Simulation summary

At the HSE06 level, rhombohedral Ag₃NbSeTe₃ (R3m) (Cm order with 50% unlike pairs) shows a c-axis lattice parameter of 11.02 Å, a theoretical density of 5.497 g/cm3 and a mean distance to the closest neighbouring atom of 2.607 Å.
At the evGW0@r2SCAN level, orthorhombic Ag₂CdSnS₄ (Ama2) (on the lattice of Ag2ZnSnS4) shows a calculated energy band gap of 0.98 eV.